Calculated properties

* LiCl(100)/CoAsS(010): r²SCAN+rVV10 with HSE06 band edges valence offset (film less substrate) -2.26 eV, conduction offset (film less substrate) 3.85 eV
* MoSe$_2$(0001)/CaI$_2$(0001): r²SCAN+rVV10 with HSE06 band edges valence offset (film less substrate) 1.41 eV, conduction offset (film less substrate) -1.47 eV